{"formula": "bromine-terminated silicon (111) with one Si-Br bond per top-layer atom", "case": "etch step (*Si)3SiBr + H2O(g) → (*Si)2SiBr(OH) + *SiH (H2O breaking the Si-Si back bond), 1.15 nm² cell", "xc": "r2SCAN+rVV10", "dipole change Δμ per cell along the outward surface normal (TS minus starting surface) [e Å]": 0.09, "Hirshfeld atomic charge q(O) of the reacting atom at the TS [e]": -0.17, "Hirshfeld atomic charge q(H) of the reacting atom at the TS [e]": 0.03, "change in outward dipole moment per cell from the initial surface to the adsorbed products [e Å]": 0.09}
{"formula": "α-cristobalite SiO2(101) with 4.9 Si-H per nm²", "case": "etch step (*O)3SiH + HF(g) + NH3(g) → (*O)2SiHF + *OH + NH3(g) (HF breaking the Si-O back bond, with NH3 as the proton's relay), 1.63 nm² cell", "xc": "r2SCAN+rVV10", "remark": "the saddle covers only a later part of the step", "dipole change Δμ per cell along the outward surface normal (TS minus starting surface) [e Å]": 0.34}